* cesium tetraperoxotantalate (Cs3Ta(O2)4) (I-42m, no. 121): r²SCAN rms displacement at 298 K (Cs, c) 0.178 Å, rms displacement at 298 K (Cs, perpendicular to c) 0.151 Å, rms displacement at 298 K (Ta, c) 0.112 Å, rms displacement at 298 K (Ta, perpendicular to c) 0.112 Å, rms displacement at 298 K (O, c) 0.152 Å, rms displacement at 298 K (O, perpendicular to c) 0.151 Å